crystal  system  functional  remark  reaction energy of the ligand's uptake [eV]
amorphous SiO2 with 4.1 F per nm²  reaction Si* + F* + C2H6(g) → Si(C2H5)* + HF(g) at a top Si atom (originally bonded to 3 O and 1 F), 1.45 nm² cell  rev-vdW-DF2//r²SCAN+rVV10  not checked against measurements; one patch of a glass that a learned potential made  1.33
fluorinated β-Ga2O3(010), with 11.6 F per nm²  reaction Ga* + F* + Zn(C2H5)2(g) → Ga(C2H5)* + ZnF(C2H5)(g) at a top Ga atom (originally bonded to 3 F and 2 O), 1.37 nm² cell  RPBE//r²SCAN+rVV10  not checked against measurements; the surface is metastable, as it has a lower form  -0.60
β-ZrF$_{4}$($\bar{1}$11) surface  reaction Zr(OCH3)* + F* + CH3OH(g) → Zr(OCH3)2* + HF(g) at a top Zr atom (originally bonded to 6 F), surface area of 1.80 nm² per cell  ωB97M-V//r²SCAN+rVV10  not checked against measurements  0.28
α-AlF$_{3}$(01$\bar{1}$2) with an added AlF$_{3}$ monomer  reaction AlH* + F* + SiH4(g) → AlH2* + SiH3F(g) at the added Al atom (originally bonded to 5 F), surface area of 1.92 nm² per cell  HSE06-D3(BJ)//r²SCAN+rVV10  not checked against measurements; a state may be metastable  1.07
bare bixbyite Sc2O3(111)  reaction Sc* + Hacac(g) → Sc(acac)* + H* (on O) at a top Sc atom (originally bonded to 5 O), 1.67 nm² cell  HSE06-D3(BJ)//r²SCAN+rVV10  not checked against measurements; a state may be metastable  -2.38
fluorinated alpha-Al$_{2}$O$_{3}$(0001), 15.3 F/nm²  reaction Al* + CH3CN(g) → Al(CH3CN)* at a top Al atom (originally bonded to 3 O and 3 F), surface area of 1.37 nm² per cell  ωB97M-V//r²SCAN+rVV10  not checked against measurements; a state may be metastable  1.08
(110) ZnF$_{2}$  reaction Zn* + F* + HI(g) → ZnI* + HF(g) at a top Zn atom (originally bonded to 5 F), surface area of 1.65 nm² per cell  HSE06-D3(BJ)//r²SCAN+rVV10  not checked against measurements  -0.62
bare anatase TiO$_{2}$ (101) slab  reaction Ti(acac)* + Hacac(g) → Ti(acac)2* + H* (on O) at a top Ti atom (originally bonded to 5 O), surface area of 1.55 nm² per cell  r²SCAN+rVV10  not checked against measurements; a state may be metastable  -1.06
F-covered bixbyite In$_{2}$O$_{3}$(111) with 3.4 F atoms per nm²  reaction InCl* + F* + SiCl4(g) → InCl2* + SiFCl3(g) at a top In atom (originally bonded to 3 O and 3 F), surface area of 1.78 nm² per cell  ωB97M-V//r²SCAN+rVV10  not checked against measurements; a state may be metastable  -0.88
fluorinated w-ZnO(10$\bar{1}$0) (11.9 F/nm²)  reaction Zn(NH2)* + F* + NH3(g) → Zn(NH2)2* + HF(g) at a top Zn atom (originally bonded to 4 F and 1 O), surface area of 1.34 nm² per cell  ωB97M-V//r²SCAN+rVV10  not checked against measurements; the surface is metastable, as it has a lower form  0.33
HfF$_{4}$ in the amorphous phase  reaction Hf* + F* + Al(CH3)3(g) → Hf(CH3)* + AlF(CH3)2(g) at a top Hf atom (originally bonded to 6 F), surface area of 1.39 nm² per cell  r²SCAN+rVV10  not checked against measurements; one site of one small amorphous model  0.20
AlOF in the amorphous phase  reaction Al* + F* + HCOOH(g) → Al(HCOO)* + HF(g) at a top Al atom (originally bonded to 4 F and 2 O), 1.39 nm² cell of a rebuilt version of the surface  HSE06-D3(BJ)//r²SCAN+rVV10  not checked against measurements; one site of one small amorphous model  -0.76
HfF4(100) with one added HfF4 unit  reaction Hf(CH3)* + F* + Al(CH3)3(g) → Hf(CH3)2* + AlF(CH3)2(g) at the added Hf atom (originally bonded to 6 F), 1.52 nm² cell  rev-vdW-DF2//r²SCAN+rVV10  not checked against measurements  0.43
fluorine-terminated rutile SnO$_{2}$(110) at 9.3 F nm⁻²  reaction Sn(CH3)3* + F* + Al(CH3)3(g) → Sn(CH3)4* + AlF(CH3)2(g) at a top Sn atom (originally bonded to 5 O and 1 F), surface area of 1.29 nm² per cell  ωB97M-V//r²SCAN+rVV10  not checked against measurements; a state may be metastable; sensitive to the slab's thickness; the last uptake includes an O atom's return to its site  0.66
(0001) LaF$_{3}$  reaction LaCl2* + F* + HCl(g) → LaCl3* + HF(g) at a top La atom (originally bonded to 9 F), surface area of 1.33 nm² per cell  r²SCAN+rVV10  not checked against measurements  -0.12
(10$\bar{1}$4) MgCl$_{2}$  reaction Mg* + DME(g) → Mg(DME)* (DME = 1,2-dimethoxyethane) at a top Mg atom (originally bonded to 5 Cl), surface area of 1.56 nm² per cell  RPBE//r²SCAN+rVV10  not checked against measurements  -0.22
fluorine-terminated m-ZrO$_{2}$($\bar{1}$11) with a F surface density of 18.0 nm⁻²  reaction Zr* + F* + HCl(g) → ZrCl* + HF(g) at a top Zr atom (originally bonded to already come out onto the surface, 6.4 Å from its site, and has 6 F), 1.33 nm² cell of a rebuilt version of the surface  rev-vdW-DF2//r²SCAN+rVV10  not checked against measurements; the surface has many rebuilt forms, and lower ones may exist; the surface is metastable, as it has a lower form  0.26
(110) MgF$_{2}$  reaction Mg(NMe2)* + F* + HNMe2(g) → Mg(NMe2)2* + HF(g) at a top Mg atom (originally bonded to 5 F), surface area of 1.58 nm² per cell  r²SCAN+rVV10  not checked against measurements; a state may be metastable  2.85
(10$\bar{1}$4) NiCl$_{2}$  reaction Ni* + TMEDA(g) → Ni(TMEDA)* (TMEDA = tetramethylethylenediamine) at a top Ni atom (originally bonded to 5 Cl), surface area of 1.44 nm² per cell  ωB97M-V//r²SCAN+rVV10  not checked against measurements  -2.01
GaF$_{3}$ in the amorphous phase  reaction Ga(CH3)* + F* + Al(CH3)3(g) → Ga(CH3)2* + AlF(CH3)2(g) at a top Ga atom (originally bonded to 5 F), surface area of 1.39 nm² per cell  r²SCAN+rVV10  not checked against measurements; a state may be metastable; one site of one small amorphous model  -0.24
ScF$_{3}$(100) surface at a six-coordinate site  reaction ScI* + F* + SiI4(g) → ScI2* + SiFI3(g) at a top Sc atom (originally bonded to 6 F), surface area of 1.62 nm² per cell  HSE06-D3(BJ)//r²SCAN+rVV10  not checked against measurements  -0.52
m-HfO$_{2}$($\bar{1}$11) chlorinated to 9.2 Cl per nm²  reaction Hf(Me2amd)2* + Cl* + H(Me2amd)(g) → Hf(Me2amd)3* + HCl(g) (Me2amd = N,N'-dimethylacetamidinate) at a top Hf atom (originally bonded to 4 O and 3 Cl), surface area of 1.31 nm² per cell  RPBE//r²SCAN+rVV10  not checked against measurements; includes the strain of a crowded layer; may include a rearrangement of the surface  0.35
adsorbate-free m-HfO$_{2}$($\bar{1}$11)  reaction Hf(OCH3)2* + CH3OH(g) → Hf(OCH3)3* + H* (on O) at a top Hf atom (originally bonded to 6 O), surface area of 1.31 nm² per cell  r²SCAN+rVV10  not checked against measurements; a state may be metastable  -1.11
(001) CuCl$_{2}$  reaction Cu(CH3CN)* + CH3CN(g) → Cu(CH3CN)2* at a top Cu atom (originally bonded to 4 Cl), surface area of 1.67 nm² per cell  RPBE//r²SCAN+rVV10  not checked against measurements; a lower magnetic state may exist; a state may be metastable; another spin state is close in energy; includes a change of distant moments; its electronic state is in doubt  0.18